Calculated properties

crystal	symmetry	case	theory	remark	result
(110)-oriented AuPtTi surface	I4mm	film 4.7 angstroms in thickness	r2SCAN meta-GGA	-	mean distance to the nearest neighbour 2.552 Å; distance between the film's outermost nuclei 2.643 Å; shortest distance between two atoms 2.464 Å
(100)-oriented Pd2YSi2 surface	I4/mmm	film 10.2 angstroms in thickness	r2SCAN meta-GGA	-	mean distance to the nearest neighbour 2.522 Å; distance between the film's outermost nuclei 8.536 Å; shortest distance between two atoms 2.284 Å
(110)-oriented Mo5NbTa4 surface	P4/mmm	film 9.0 angstroms in thickness	r2SCAN meta-GGA	-	mean distance to the nearest neighbour 2.726 Å; distance between the film's outermost nuclei 6.777 Å; shortest distance between two atoms 2.697 Å
MnS2	R-3m	freestanding sheet, 1-layer-thick film	rev-vdW-DF2	-	mean distance to the nearest neighbour 2.318 Å; height between the outermost atoms 2.702 Å; lattice constant a 3.262 Å
(100)-oriented ZnNi2La2 surface	Immm	film 4.3 angstroms in thickness	r2SCAN meta-GGA	-	mean distance to the nearest neighbour 2.529 Å; distance between the film's outermost nuclei 2.693 Å; shortest distance between two atoms 2.288 Å
(11-20)-oriented Co3Fe surface	R-3m	film 7.4 angstroms in thickness	DFT (PBEsol)	-	mean distance to the nearest neighbour 2.367 Å; distance between the film's outermost nuclei 6.233 Å; shortest distance between two atoms 2.324 Å
(100)-oriented Ni8Mo surface	I4/mmm	film 3.7 angstroms in thickness	DFT (PBEsol)	-	mean distance to the nearest neighbour 2.369 Å; distance between the film's outermost nuclei 2.379 Å; shortest distance between two atoms 2.247 Å
(11-20)-oriented CuPt2Co surface	R3m	film 8.0 angstroms in thickness	r2SCAN meta-GGA	-	mean distance to the nearest neighbour 2.495 Å; distance between the film's outermost nuclei 6.690 Å; shortest distance between two atoms 2.348 Å
(110)-oriented AgAuMg2 surface	Fm-3m	film 11.5 angstroms in thickness	r2SCAN meta-GGA	-	mean distance to the nearest neighbour 2.800 Å; distance between the film's outermost nuclei 9.388 Å; shortest distance between two atoms 2.733 Å
(010)-oriented La6PAs5 surface	C2/m	film 19.4 angstroms in thickness	r2SCAN meta-GGA	-	mean distance to the nearest neighbour 3.018 Å; distance between the film's outermost nuclei 17.35 Å; shortest distance between two atoms 2.894 Å
(100)-oriented Pb2BaF5I surface	P4/nmm	film 12.0 angstroms in thickness	DFT (PBEsol)	-	mean distance to the nearest neighbour 2.451 Å; distance between the film's outermost nuclei 11.77 Å; shortest distance between two atoms 2.162 Å
(0001)-oriented Cu3Pd3Cr surface	P6_3/m	film 8.8 angstroms in thickness	DFT (PBEsol)	not the ground state	mean distance to the nearest neighbour 2.544 Å; distance between the film's outermost nuclei 6.601 Å; shortest distance between two atoms 2.537 Å
(101)-oriented B11 AgTi surface	P4/nmm	film 13.5 angstroms in thickness	r2SCAN meta-GGA	-	mean distance to the nearest neighbour 2.815 Å; distance between the film's outermost nuclei 12.90 Å; shortest distance between two atoms 2.716 Å
(10-10)-oriented PtCs2F6 surface	P-3m1	film 10.7 angstroms in thickness	HSE06 hybrid DFT	-	mean distance to the nearest neighbour 2.204 Å; distance between the film's outermost nuclei 8.771 Å; shortest distance between two atoms 1.935 Å
(100)-oriented Fe2BaSe4 surface	I4/m	film 11.5 angstroms in thickness	r2SCAN meta-GGA	-	mean distance to the nearest neighbour 2.477 Å; distance between the film's outermost nuclei 11.71 Å; shortest distance between two atoms 2.309 Å
(100)-oriented PtBaSi3 surface	I4mm	film 8.8 angstroms in thickness	r2SCAN meta-GGA	-	mean distance to the nearest neighbour 2.608 Å; distance between the film's outermost nuclei 7.078 Å; shortest distance between two atoms 2.353 Å